[HSE06] In4GaAs3Sb2 in R3m, No. 160: calculated energy gap = 0.00 eV